DFT results

crystal; symmetry; system; functional; remark; result
otherwise H-covered diamond(110); -; reaction H(g) + Cl* → HCl(g) (abstraction by a radical) at a surface C atom, a neighbouring C bears H, 1.07 nm² cell; HSE06-D3(BJ)//r2SCAN+rVV10; "r2SCAN+rVV10 missed its lab check on barriers; no saddle was found"; overall energy barrier including desorption (largest rise from any state to a later one) 0.20 eV
amorphous InGaZnO4 (cooled at 270 K/ps); -; "metal with a share of the trapped electrons at an O vacancy holding one H (charge -1; with two electrons trapped on metals)"; r2SCAN ΔSCF; "not checked against measurements; a learned potential made the glass; without the cell's charged background, about 0.2 eV higher per unit of positive charge; most sites may ionize in a larger cell; some sites aren't minima in HSE06; most sites include a lasting rearrangement of the glass; most sites are probably less stable than at charge +1"; "average In 3d binding energy shift for 28 sites occupied by In, with respect to the In average in the defect-free film -0.35 eV; minimum In 3d core-level shift (CLS) across 28 In sites, referenced to the mean In binding energy in the defect-free film -0.99 eV; highest In 3d core-level shift among 28 In sites, relative to the mean In 3d binding energy of the defect-free film 0.43 eV; In 3d ⟨ΔE_b⟩ over the 10 sites with bonds to 3 O (zero at the mean In binding energy of the film without defects) -0.31 eV; In 3d ⟨ΔE_b⟩ over the 9 sites with bonds to 4 O (zero at the mean In binding energy of the film without defects) -0.41 eV; In 3d ⟨ΔE_b⟩ over the 7 sites with bonds to 5 O (zero at the mean In binding energy of the film without defects) -0.46 eV"
disilicon dinitride oxide; Cmc21; Ca interstitial defect, most stable configuration on the diffusion path; r²SCAN; not checked against measurements; "P_min (q = +2, E_F at VBM), lowest principal value of the elastic dipole tensor P_ij (P > 0 for expansion) -3.3 eV; middle eigenvalue of the elastic dipole tensor, charge state +2, E_F at the valence band maximum (positive for lattice expansion) -1.7 eV; highest elastic dipole principal value for the defect with charge +2, Fermi level at the top of the valence band (expansion positive) 4.6 eV"
w-aluminum nitride; -; defect pair of a H interstitial defect and a Mg atom occupying an Al lattice site, N↑ − N↓ equivalent to 0 μB at q = 0 and 1 μB at q = -1, higher-lying local minimum at q = -1; HISS; one charge is never the lowest (negative U); "generalized coordinate change ΔQ, charge states 0/-1 1.60 amu^½ Å; peak atomic displacement for the 0/-1 charge-state pair 0.76 Å"
nitrogen substituting for oxygen in amorphous indium gallium zinc oxide (In:Ga:Zn = 2:2:1); -; O site, d(Ga–O) = 1.86, 1.92 Å and d(In–O) = 2.17 Å in the defect-free cell; DD-PBE0; "a learned potential made the glass; not checked against measurements, and a related check on crystals missed; a single hole may be bound too weakly; one site in one model"; "(+1/0) defect level below the bottom of the conduction band 1.31 eV; (+1/0) defect level above the top of the valence band 2.13 eV"
Y-doped ferroelectric HfO2 (Pca21, 6.25% cation substitution, 1.56% of O sites vacant for charge compensation) with dopants filling adjacent (001) cation planes one after another; -; zero stress, Hf30Y2O63 supercell, homogeneous switching with the polar and spacer layers exchanging roles; r2SCAN+rVV10; not checked against measurements; "energy of the switched state referenced to the as-built state, dopants staying on the same sites 11.3 meV per formula unit; spontaneous polarization P_s (half the switched charge along c) 49.4 μC/cm2"
surface reaction NH3* → NH2* + H* over Ir(211) in the presence of 1.6 adsorbed acac groups per nm²; -; 1.82 nm² cell, acac: acetylacetonate; harmonic transition-state theory on rev-vdW-DF2; "this method missed its lab check on clean surfaces' barriers; the layer has a lower arrangement that the search missed; counts from the reactant's rearranged layer; the search may have missed a lower arrangement of the layer"; log10(k_rev/s⁻¹) at 300 °C, per site at unit coverages -0.2
a-InZnO (In:Zn = 1:2); -; "Zn atom (neighbours O at 1.90, 2.02 and 2.05 Å; H at 1.60 Å; nearest metal Zn at 2.92 Å; 1.6 Å from the defect) at interstitial H (charge -1; as H on metal; nearest metals Zn at 1.6 Å, In at 2.2 Å, Zn at 2.4 Å, In at 3.1 Å and Zn at 3.1 Å)"; HSE06 ΔSCF on r2SCAN geometries; "not checked against measurements; a learned potential made the glass; usually not the lowest form at this charge; without the cell's charged background, about 0.2 eV higher per unit of positive charge"; ΔBE(Zn 2p) relative to the Zn mean in the defect-free film -0.15 eV
Rh interstitial defect in hydrogenated a-C with 36 at.% H; -; q = 0 e, averaged over the simulation cells; r²SCAN; the glass is a bond-switching model; "atoms-in-molecules charge of Rh at the migration TS 0.29 e; total spin moment at the transition state (TS) of the hop 1 μ_B; d_min(Rh–X), X = any atom, migration saddle point 1.70 Å; distortion energy of the amorphous matrix at the saddle point for migration 1.48 eV"
OH⁻-induced splitting of the Si–N bond of the water-solvated silicon nitride cluster Si(OH)3-NHSiH3; -; 1 further explicit water, etchant at 1 mol/L, associative path; LC-ωPBE-D3(BJ)/SMD//B3LYP-D4; "this method missed its lab check; with so few waters the barrier may be far off; ωB97M-V's Si-N barriers are far below those from measured etch rates"; "Gibbs energy of activation at 25 °C taken as the largest increase from the reactants or any preceding minimum 52.3 kJ mol⁻¹; log10(k_Eyring/s⁻¹) per bond at 25 °C with 1 mol/L etchant 3.6"
hydroxyl-terminated bixbyite In2O3(111) with 3.4 bridging OH groups per square nanometer; -; "surface In atom (bonded to 5 O; 1.4 Å below the adsorbate-free surface's top heavy atom) beside the adsorbed product of the step O-InMe2* + O3 → O-InMe(CH2-OOOH)* (earlier: InMe3 binds at O-H and loses Me as CH4), areal coverage of 0.56 per square nanometer"; HSE06 ΔSCF on r2SCAN+rVV10 geometries; "its lab check passed, but had no case like this; its calibration, in a metal, may not carry over; the product may have lower forms"; binding energy E_b of the indium 3d5/2 level with respect to the vacuum level of the surface without adsorbates (calibrated to one measured line) 448.70 eV
c-boron nitride; -; defect pair of a missing N atom and a C atom occupying a N lattice site, charge -1, spin 1/2, about Cs symmetry, nucleus: B with 3 N at 1.53 to 1.64 Å, 2.62 Å from the atom with the most spin, mean of 2 alike; HSE06; in a test radical the isotropic part was over 25% off the all-electron value; "isotropic ¹¹B hyperfine coupling constant 109 MHz; ¹¹B anisotropic hyperfine constant b (A∥ = a + 2b) 12.1 MHz"
short-circuited Cr(110)/Hf0.5Zr0.5O2(001)/Cr(110) capacitor with a polar Pca2_1 film; -; 8 cation planes thick, ordered alloy, bcc Cr strained to fit the film, abrupt single-domain model, polarization counted from cubic fluorite, at the interface that the polarization points away from; r2SCAN+rVV10; "not checked against measurements; the electrode is strained by up to 5.4%"; "distance between the film's outermost cation plane and the first electrode plane 2.71 Å; Δz_buckling (first electrode layer) 0.30 Å; Bader charge per unit area of the electrode half nearer the interface 3.56 e/nm²; average net Bader charge of the outermost O in the film -1.30 e; maximum height of the film's O atoms above its outermost cation plane 1.41 Å"
NiCp2 adsorbed on bare monoclinic HfO2(-111); -; non-dissociative adsorption, θ = 0.76 nm⁻²; r2SCAN+rVV10; -; "adsorption-induced deformation energy of the surface 0.21 eV; E_def(adsorbate) 0.03 eV; E_int between the deformed adsorbate and surface -1.29 eV; nonlocal vdW term of the adsorption energy -0.51 eV"
diniobium nitride; P-31m; Ta diffusion via vacancies, occupying the Nb lattice site, associated with a missing Nb atom; r²SCAN; "not checked against measurements; activation energies built on it missed their lab check"; "migration barrier within the (001) plane 3.46 eV; upper limit on the migration energy for diffusion in all three dimensions 4.20 eV; highest saddle-point energy for solute jumps, relative to the most stable solute–vacancy pair 3.46 eV"
a-GaZnO (Ga:Zn = 1:5); -; "Zn atom (neighbours O at 1.89 and 1.95 Å; nearest metal Zn at 2.65 Å; 2.07 Å from the defect) with the most spin in its sphere at an O vacancy holding one H (charge 0; as H on metal; the missing O was bonded to 4 Zn; nearest metals Zn at 1.9 Å, Zn at 2.0 Å, Zn at 2.1 Å, Zn at 2.4 Å and Zn at 3.6 Å)"; HSE06 on r2SCAN geometries; "a learned potential made the glass; this form is never the stable one in HSE06"; "integrated s spin density within the atom's PAW sphere 0.102 electrons; l = 1 projected spin population in the atom's PAW augmentation sphere 0.066 electrons; d-projected spin population within the atomic PAW sphere 0.009 electrons"